Q: What does r2SCAN+U give for the barium cobalt ruthenium oxide Ba$_2$CoRuO$_6$ [C2/m]?
A: The net spin moment is 0.00 Bohr magnetons per atom.

Q: What does r2SCAN give for the nickel gallium germanide Ni$_6$GaGe [P4/mmm]?
A: The net spin moment is 0.16 Bohr magnetons per atom.

Task: estimate the r2SCAN+rVV10 result for the sodium uranium hafnium telluride Na$_2$UHf$_2$Te$_6$ [C2/m].
Answer: net spin moment 0.32 Bohr magnetons per atom

Task: estimate the r2SCAN result for BiRhIrO6 [P42nm].
Answer: net spin moment 0.00 Bohr magnetons per atom

Task: estimate the r2SCAN result for Pb$_2$Cu(BO$_3$)$_2$ [P2$_1$/c].
Answer: net spin moment 0.09 Bohr magnetons per atom

Q: What does r2SCAN+U+rVV10 give for K3Cr2Cl9 [P63/m]?
A: The net spin moment is 0.00 Bohr magnetons per atom.

Task: estimate the r2SCAN result for Ce$_2$Cu$_2$O$_2$TeSe [P4mm].
Answer: net spin moment 0.25 Bohr magnetons per atom

Q: What does r2SCAN give for intermetallic RuPd$_2$Pt$_2$ [R-3m]?
A: The net spin moment is 0.00 Bohr magnetons per atom.

Task: estimate the r2SCAN+U result for MgNiMn3O8 [R-3m].
Answer: net spin moment 0.54 Bohr magnetons per atom

Task: estimate the r2SCAN+U result for the calcium copper nickel oxide CaCu$_3$Ni$_4$O$_{12}$ [Im-3].
Answer: net spin moment 0.15 Bohr magnetons per atom

Task: estimate the r2SCAN+rVV10 result for the lanthanum arsenide La$_3$As$_2$ [P-3m1].
Answer: net spin moment 0.11 Bohr magnetons per atom

Task: estimate the r2SCAN+rVV10 result for the lanthanum neptunium bromide LaNpBr$_6$ [P-6].
Answer: net spin moment 0.00 Bohr magnetons per atom

Task: estimate the r2SCAN result for intermetallic Sc$_{12}$Ni$_5$In [Immm].
Answer: net spin moment 0.00 Bohr magnetons per atom

Q: What does r2SCAN give for the thallium copper aluminum fluoride TlCuAlF$_6$ [C2]?
A: The net spin moment is 0.11 Bohr magnetons per atom.

Task: estimate the r2SCAN result for intermetallic Fe$_6$Pd$_{12}$Zn [R-3].
Answer: net spin moment 1.21 Bohr magnetons per atom

Q: What does r2SCAN give for the sodium aluminum fluoride Na$_3$AlF$_7$ [P-1]?
A: The net spin moment is 0.09 Bohr magnetons per atom.